First-principles data

1. Ti₂Pd₂GaSb [I-42d, No. 122]: r2SCAN meta-GGA density of states effective mass for electrons 1.6 m0, 300 K effective density of conduction-band states NC 4.9e+19 per cm³, energy distance from the lowest conduction band to the next 0.00 eV, hole effective mass 1.5 m0, mdh* 5.3 m0, 300 K effective density of valence-band states NV 3.1e+20 per cm³
2. FrNaPbF₆ [P312, No. 149]: r2SCAN meta-GGA density of states effective mass for electrons 1.2 m0, 300 K effective density of conduction-band states NC 3.2e+19 per cm³, energy distance from the lowest conduction band to the next 4.09 eV, hole effective mass 5.0 m0, mdh* 11 m0, 300 K effective density of valence-band states NV 9.4e+20 per cm³
3. alpha-SrTa₂O₆: r2SCAN meta-GGA density of states effective mass for electrons 1.5 m0, 300 K effective density of conduction-band states NC 4.6e+19 per cm³, energy distance from the lowest conduction band to the next 0.13 eV, hole effective mass 7.9 m0, mdh* 9.0 m0, 300 K effective density of valence-band states NV 6.8e+20 per cm³
4. Tl₅InCl₆ [C2/m, No. 12]: r²SCAN+rVV10 density of states effective mass for electrons 0.84 m0, 300 K effective density of conduction-band states NC 1.9e+19 per cm³, energy distance from the lowest conduction band to the next 1.03 eV, hole effective mass 0.62 m0, mdh* 1.1 m0, 300 K effective density of valence-band states NV 2.8e+19 per cm³
5. K₂NaPuF₈ [I4/mmm, No. 139]: r2SCAN meta-GGA density of states effective mass for electrons 17 m0, 300 K effective density of conduction-band states NC 1.8e+21 per cm³, CB1–CB2 separation within the CBM spin channel 0.00 eV, energy separation to the opposite-spin conduction band minimum 1.12 eV, hole effective mass 30 m0, mdh* 16 m0
6. C₄H₄MnN₈O₂ [P2₁/c, No. 14]: r²SCAN+rVV10 density of states effective mass for electrons 6.6 m0, 300 K effective density of conduction-band states NC 4.3e+20 per cm³, CB1–CB2 separation within the CBM spin channel 0.00 eV, hole effective mass 3.1 m0, mdh* 5.0 m0, 300 K effective density of valence-band states NV 2.8e+20 per cm³
7. TlMg₄Mn₆O₁₅ [R32, No. 155]: r²SCAN+U density of states effective mass for electrons 6.1 m0, 300 K effective density of conduction-band states NC 3.8e+20 per cm³, CB1–CB2 separation within the CBM spin channel 0.27 eV, energy separation to the opposite-spin conduction band minimum 1.28 eV, hole effective mass 0.93 m0, mdh* 2.5 m0
8. PtRhF6 [P-1]: r2SCAN meta-GGA density of states effective mass for electrons 6.0 m0, 300 K effective density of conduction-band states NC 3.7e+20 per cm³, CB1–CB2 separation within the CBM spin channel 0.15 eV, hole effective mass 7.1 m0, mdh* 5.7 m0, 300 K effective density of valence-band states NV 3.4e+20 per cm³
9. Fe₂SiO₄ [R-3, No. 148]: r²SCAN+U density of states effective mass for electrons 10 m0, 300 K effective density of conduction-band states NC 8.2e+20 per cm³, CB1–CB2 separation within the CBM spin channel 0.00 eV, mdh* 28 m0, 300 K effective density of valence-band states NV 3.8e+21 per cm³, valence-band separation Ev1 − Ev2 within the VBM spin channel 0.00 eV
10. Sr₄Ru₂O₉ [P321, No. 150]: r2SCAN meta-GGA density of states effective mass for electrons 13 m0, 300 K effective density of conduction-band states NC 1.2e+21 per cm³, CB1–CB2 separation within the CBM spin channel 0.00 eV, hole effective mass 42 m0, mdh* 20 m0, 300 K effective density of valence-band states NV 2.2e+21 per cm³
11. SrZnO₂ [Pna2₁, No. 33]: r2SCAN meta-GGA density of states effective mass for electrons 0.36 m0, 300 K effective density of conduction-band states NC 5.4e+18 per cm³, energy distance from the lowest conduction band to the next 2.49 eV, hole effective mass 9.7 m0, mdh* 11 m0, 300 K effective density of valence-band states NV 9.5e+20 per cm³
12. KCu2TeCl8 [P-1]: r²SCAN+rVV10 density of states effective mass for electrons 8.6 m0, 300 K effective density of conduction-band states NC 6.3e+20 per cm³, CB1–CB2 separation within the CBM spin channel 1.62 eV, hole effective mass 2.0 m0, mdh* 2.9 m0, 300 K effective density of valence-band states NV 1.3e+20 per cm³